{"compound": "initially clean (100) surface of MgO after 5.7 O per nm² have each been replaced by 2 Br", "system": "removal of one surface atom as MgBr2(g), 1.41 nm² cell", "method": "RPBE//r2SCAN+rVV10", "remark": "not checked against measurements; a rebuilt layer, which a real surface needn't reach; an upper bound", "energy required for removal at the least strongly held site found, any ligands being taken from the surface [eV]": 1.01}
{"compound": "F-bearing a-Al₂O₃ + 3.6 HF(ads)/nm² in a rearranged geometry", "system": "removal of one surface atom as AlF3(g), 1.11 nm² cell", "method": "r2SCAN+rVV10", "remark": "not checked against measurements; a rebuilt layer, which a real surface needn't reach; an upper bound; one patch of a glass that a learned potential made", "energy required for removal at the least strongly held site found, any ligands being taken from the surface [eV]": 3.75}
{"compound": "initially bare Ag(111), after adsorbing 1.2 Cl per nm²", "system": "removal of one surface atom as AgCl(g), 0.86 nm² cell", "method": "RPBE//r2SCAN+rVV10", "remark": "not checked against measurements; an upper bound", "energy required for removal at the least strongly held site found, any ligands being taken from the surface [eV]": 2.04}
{"compound": "HCl-covered InP(110) (4.1 HCl/nm², initially bare)", "system": "removal of one surface atom as InCl(g), 1.47 nm² cell", "method": "r2SCAN+rVV10", "remark": "not checked against measurements; an upper bound", "energy required for removal at the least strongly held site found, any ligands being taken from the surface [eV]": 3.54}
{"compound": "hydroxylated α-quartz SiO₂(0001) with 9.7 geminal silanols per nm², after adsorption of 5.6 HCl per nm²", "system": "removal of one surface atom as H2O(g), 1.44 nm² cell", "method": "HSE06//r2SCAN+rVV10", "remark": "not checked against measurements; an upper bound", "energy required for removal at the least strongly held site found, any ligands being taken from the surface [eV]": 0.76}
{"compound": "S-covered Ir(111) at a coverage of 5.2 S atoms/nm², starting from the clean surface", "system": "removal of one surface atom as Ir(g), 0.76 nm² cell", "method": "r2SCAN+rVV10", "remark": "not checked against measurements; an upper bound", "energy required for removal at the least strongly held site found, any ligands being taken from the surface [eV]": 9.48}
{"compound": "initially bare bixbyite In2O3(111), after adsorbing 6.8 HCl per nm²", "system": "removal of one surface atom as InCl3(g), 1.78 nm² cell", "method": "r2SCAN+rVV10", "remark": "not checked against measurements; a rebuilt layer, which a real surface needn't reach; an upper bound", "energy required for removal at the least strongly held site found, any ligands being taken from the surface [eV]": 2.19}
{"compound": "reorganized form of the bare monoclinic HfO₂ (001) facet after HF adsorption to a coverage of 8.5 nm⁻²", "system": "removal of one surface atom as H2O(g), 1.05 nm² cell", "method": "HSE06//r2SCAN+rVV10", "remark": "not checked against measurements; a rebuilt layer, which a real surface needn't reach; an upper bound", "energy required for removal at the least strongly held site found, any ligands being taken from the surface [eV]": 0.54}
{"compound": "reconstructed bare β-Si₃N₄(0001) after substitution of F for N (5.3 N sites per nm², 3 F per site)", "system": "removal of one surface atom as SiF4(g), 1.50 nm² cell", "method": "rev-vdW-DF2//r2SCAN+rVV10", "remark": "not checked against measurements; a rebuilt layer, which a real surface needn't reach; an upper bound", "energy required for removal at the least strongly held site found, any ligands being taken from the surface [eV]": 1.43}
{"compound": "Si₀.₅Ge₀.₅(100)-(2×1), with one H on each dimer atom", "system": "removal of one surface atom as GeH(g), 1.23 nm² cell", "method": "HSE06//r2SCAN+rVV10", "remark": "not checked against measurements; an upper bound; one random arrangement of the alloy", "energy required for removal at the least strongly held site found, any ligands being taken from the surface [eV]": 5.79}
{"compound": "rearranged form of bare β-Ga2O3(010), after adsorbing 20.4 H per nm²", "system": "removal of one surface atom as H2O(g), 1.37 nm² cell", "method": "HSE06//r2SCAN+rVV10", "remark": "not checked against measurements; a rebuilt layer, which a real surface needn't reach; an upper bound", "energy required for removal at the least strongly held site found, any ligands being taken from the surface [eV]": 0.47}
{"compound": "initially clean (100) surface of TiN after 11.2 N per nm² have each been replaced by 2 O", "system": "removal of one surface atom as TiO2(g), 0.71 nm² cell", "method": "rev-vdW-DF2//r2SCAN+rVV10", "remark": "not checked against measurements; a rebuilt layer, which a real surface needn't reach; an upper bound", "energy required for removal at the least strongly held site found, any ligands being taken from the surface [eV]": 7.88}
{"compound": "HF/Si(100) at a coverage of 0.8 HF per nm², starting from the clean p(2×2) buckled-dimer surface", "system": "removal of one surface atom as SiF(g), 1.18 nm² cell", "method": "RPBE//r2SCAN+rVV10", "remark": "not checked against measurements; an upper bound", "energy required for removal at the least strongly held site found, any ligands being taken from the surface [eV]": 5.26}
{"compound": "initially bare Ge(100), with buckled dimers (p(2×2)), after adsorbing 7.8 Br per nm²", "system": "removal of one surface atom as GeBr2(g), 1.28 nm² cell", "method": "HSE06//r2SCAN+rVV10", "remark": "not checked against measurements; a rebuilt layer, which a real surface needn't reach; an upper bound", "energy required for removal at the least strongly held site found, any ligands being taken from the surface [eV]": 0.34}
{"compound": "initially clean anatase TiO₂(101) after adsorption of 1.7 HBr/nm²", "system": "removal of one surface atom as H2O(g), 1.16 nm² cell", "method": "RPBE//r2SCAN+rVV10", "remark": "not checked against measurements; an upper bound", "energy required for removal at the least strongly held site found, any ligands being taken from the surface [eV]": 1.21}
{"compound": "initially bare Al(100), after adsorbing 0.8 H per nm²", "system": "removal of one surface atom as Al(g), 1.27 nm² cell", "method": "rev-vdW-DF2//r2SCAN+rVV10", "remark": "not checked against measurements; an upper bound", "energy required for removal at the least strongly held site found, any ligands being taken from the surface [eV]": 3.73}
{"compound": "O-covered Cu(111) at a coverage of 6.1 O atoms/nm², starting from the clean surface", "system": "removal of one surface atom as Cu(g), 0.66 nm² cell", "method": "RPBE//r2SCAN+rVV10", "remark": "not checked against measurements; an upper bound", "energy required for removal at the least strongly held site found, any ligands being taken from the surface [eV]": 3.42}
{"compound": "initially clean monoclinic ZrO₂(-111) with 10.5 HCl per nm² adsorbed", "system": "removal of one surface atom as H2O(g), 1.33 nm² cell", "method": "rev-vdW-DF2//r2SCAN+rVV10", "remark": "not checked against measurements; a rebuilt layer, which a real surface needn't reach; an upper bound", "energy required for removal at the least strongly held site found, any ligands being taken from the surface [eV]": 0.87}
{"compound": "initially clean amorphous InGaZnO₄ with 0.9 O atoms per nm² each replaced by 2 Cl", "system": "removal of one surface atom as ZnCl2(g), 1.16 nm² cell", "method": "RPBE//r2SCAN+rVV10", "remark": "not checked against measurements; an upper bound; one patch of a glass that a learned potential made", "energy required for removal at the least strongly held site found, any ligands being taken from the surface [eV]": 2.78}
{"compound": "AlN(10-10), with one F on each top Al and one H on each top N, after adsorbing 8.6 HF per nm²", "system": "removal of one surface atom as NH3(g), 0.93 nm² cell", "method": "RPBE//r2SCAN+rVV10", "remark": "not checked against measurements; a rebuilt layer, which a real surface needn't reach; an upper bound", "energy required for removal at the least strongly held site found, any ligands being taken from the surface [eV]": 1.25}
{"compound": "fluorinated wurtzite ZnO(0001), with 5.6 bridging F per nm², after replacing 0.9 O per nm² by 2 F each", "system": "removal of one surface atom as ZnF2(g), 1.08 nm² cell", "method": "r2SCAN+rVV10", "remark": "not checked against measurements; a rebuilt layer, which a real surface needn't reach; an upper bound; the polar slab has an unscreened field", "energy required for removal at the least strongly held site found, any ligands being taken from the surface [eV]": 4.40}
{"compound": "Cl-covered GaAs(110) at a coverage of 3.0 Cl atoms/nm², starting from the clean surface", "system": "removal of one surface atom as AsCl3(g), 1.35 nm² cell", "method": "rev-vdW-DF2//r2SCAN+rVV10", "remark": "not checked against measurements; a rebuilt layer, which a real surface needn't reach; an upper bound", "energy required for removal at the least strongly held site found, any ligands being taken from the surface [eV]": 4.56}
{"compound": "F-covered Mo(100) at a coverage of 30.3 F atoms/nm², starting from the clean surface", "system": "removal of one surface atom as MoF4(g), 0.79 nm² cell", "method": "r2SCAN+rVV10", "remark": "not checked against measurements; a rebuilt layer, which a real surface needn't reach; an upper bound; its electronic state is in doubt; r2SCAN+rVV10's magnetism here may be an artefact", "energy required for removal at the least strongly held site found, any ligands being taken from the surface [eV]": 2.74}
{"compound": "cubic-phase TaN (100) surface, bare before adsorption, with 20.8 × 10¹⁴ Cl atoms/cm² adsorbed", "system": "removal of one surface atom as TaCl5(g), 0.77 nm² cell", "method": "r2SCAN+rVV10", "remark": "not checked against measurements; a rebuilt layer, which a real surface needn't reach; an upper bound; r2SCAN+rVV10's magnetism here may be an artefact; the slab may be too thin; the starting surface has a lower form", "energy required for removal at the least strongly held site found, any ligands being taken from the surface [eV]": 2.46}
{"compound": "HCl-adsorbed rutile SnO₂(110) (surface density 4.7 HCl nm⁻², no preadsorbed species)", "system": "removal of one surface atom as H2O(g), 1.29 nm² cell", "method": "rev-vdW-DF2//r2SCAN+rVV10", "remark": "not checked against measurements; an upper bound; sensitive to the slab's thickness", "energy required for removal at the least strongly held site found, any ligands being taken from the surface [eV]": 1.62}
{"compound": "F-covered W(110) at a coverage of 28.3 F atoms/nm², starting from the clean surface", "system": "removal of one surface atom as WF4(g), 0.85 nm² cell", "method": "rev-vdW-DF2//r2SCAN+rVV10", "remark": "not checked against measurements; a rebuilt layer, which a real surface needn't reach; an upper bound", "energy required for removal at the least strongly held site found, any ligands being taken from the surface [eV]": 3.57}
{"compound": "initially bare RuAl(110), after adsorbing 12.0 F per nm²", "system": "removal of one surface atom as RuF5(g), 1.00 nm² cell", "method": "RPBE//r2SCAN+rVV10", "remark": "not checked against measurements; a rebuilt layer, which a real surface needn't reach; an upper bound; r2SCAN+rVV10's magnetism here may be an artefact", "energy required for removal at the least strongly held site found, any ligands being taken from the surface [eV]": 11.94}
{"compound": "MoS₂ nanosheet one layer thick, carrying 8.6 Cl adatoms per square nanometre", "system": "removal of one surface atom as MoCl5(g), 1.40 nm² cell", "method": "HSE06//r2SCAN+rVV10", "remark": "not checked against measurements; a rebuilt layer, which a real surface needn't reach; an upper bound", "energy required for removal at the least strongly held site found, any ligands being taken from the surface [eV]": 0.17}
{"compound": "Ru(0001) slab with a (2×2) O_hcp adlayer at ¼ ML and 7.9 added F adatoms per nm²", "system": "removal of one surface atom as RuOF4(g), 1.01 nm² cell", "method": "RPBE//r2SCAN+rVV10", "remark": "not checked against measurements; an upper bound", "energy required for removal at the least strongly held site found, any ligands being taken from the surface [eV]": 4.65}